Within DFT (PBEsol), wurtzite-structure GaN containing 2.08 at.% lithium and 4.17 at.% titanium relative to total cations (zero stress, one Ga45Ti2LiN48 special quasirandom structure (SQS), single-domain) (remark: not checked against measurements) is found to have a piezoelectric coefficient e33 of 0.80 C/m², a piezoelectric coefficient e31 of -0.42 C/m², a piezoelectric coefficient e15 of -0.27 C/m² and an e31,f piezoelectric coefficient of a substrate-clamped film of -0.63 C/m².
B-doped wurtzite AlN with B on 8.33% of cation sites, confined to alternate (0001) planes (Al44B4N48 supercell, zero stress, monodomain) was studied in hybrid DFT (HSE06) (remark: not checked against measurements), where its elastic stiffness C11 equals 421 GPa, its elastic stiffness C12 equals 146 GPa, its elastic stiffness C13 equals 115 GPa, its elastic stiffness C33 equals 397 GPa and its elastic stiffness C44 equals 128 GPa.
Within transition-state theory with Eckart tunneling on ωB97M-V//ωB97X-D3(BJ), the gas-phase ligand exchange Pt(MeCp)(CH3)3 + AlH3 → PtH(CH3)3 + AlH2(MeCp) (remark: not checked against measurements; the pair may be trapped as a complex) is found to have a log₁₀[k_∞(100 °C)/(cm³ molec⁻¹ s⁻¹)] of -19.3, a log₁₀[k_∞(200 °C)/(cm³ molec⁻¹ s⁻¹)] of -16.7, a log₁₀[k_∞(300 °C)/(cm³ molec⁻¹ s⁻¹)] of -15.6 and a log₁₀[k_∞(400 °C)/(cm³ molec⁻¹ s⁻¹)] of -15.2.
The reaction O-AlCl2* + NH3 → O-AlCl(NH2)* + HCl (co-reactant's ligand exchange; following O-H* + AlCl3 → O-AlCl2* + HCl; the grafted Al is bonded to one O and one OH of the surface) on OH-terminated α-cristobalite SiO2(101), 4.9 single SiOH/nm² (in-plane supercell area 1.63 nm²) was studied in HSE06-D3(BJ)//r²SCAN+rVV10 (remark: r2SCAN+rVV10 missed its lab check on barriers; a higher saddle may lie on the way; no saddle was found), where its energy barrier measured from the adsorbed state equals 1.67 eV.
Within HSE06 ΔSCF, an O atom (bonded to 2 Al at 1.84 to 1.85 Å and 1 In at 2.13 Å; 3.7 Å from the defect's centre; 1.6 Å into the amorphous Al2O3 from the interface) at an O vacancy with added 2 H (charge +4; 0.3 Å into the amorphous InGaZn4O7 from the interface) in a stack of amorphous Al2O3 on amorphous InGaZn4O7 (remark: atoms' shifts narrowly missed their lab check; one small model of the interface; includes a wider rearrangement of the stack; atoms move off their sites; the passivant doesn't stay bonded at the defect; includes this model's interface dipole) is found to have an O 1s core-level shift with respect to the mean binding energy in the interior of a-InGaZn4O7 without the defect of 1.22 eV.
Within DFT (r2SCAN), an O atom (neighbours Ga at 1.83 Å (which has 4 O), Zn at 1.96 Å (5 O), In at 2.04 Å (4 O); 2.84 Å from the defect) at an O vacancy (charge +1; the missing O was bonded to 2 In, 1 Ga and 1 Zn; nearest metals In at 2.0 Å, In at 2.0 Å, Ga at 2.2 Å, Zn at 2.5 Å and Zn at 3.6 Å) in a-InGaZnO (In:Ga:Zn = 1:3:2) (remark: not checked against measurements; a learned potential made the glass; this form is never the stable one in HSE06) is found to have an oxygen-17 isotropic hyperfine coupling (HFC) of -56.6 MHz, an oxygen-17 principal hyperfine parameter A of smallest magnitude of -45.6 MHz, a ¹⁷O hyperfine coupling A_yy (intermediate-magnitude principal value) of -45.7 MHz and a principal ¹⁷O hyperfine coupling constant of largest magnitude of -78.7 MHz.
Within DFT-LDA, wurtzite AlN with Be on 16.7% of the cation sites and Si on 16.7% of the cation sites (stress-free, one quasi-random Al32Be8Si8N48 cell, single domain) (remark: the same calculation in r2SCAN+rVV10 missed its lab check) is found to have a d33 of 5.1 pm/V, a d31 of -2.0 pm/V, a d15 of -2.3 pm/V and a piezoelectric strain coefficient d33,f of a laterally clamped film, along c of 3.90 pm/V.
Within DFT (PBEsol), ZnO (wurtzite), Mg content 16.7% of cation sites ((0001) film, +3% epitaxial strain, one Zn40Mg8O48 SQS supercell, single-domain state) (remark: the same calculation in r2SCAN+rVV10 missed its lab check) is found to have a piezoelectric modulus d33,f of a laterally clamped film along the surface normal of 13.49 pm/V.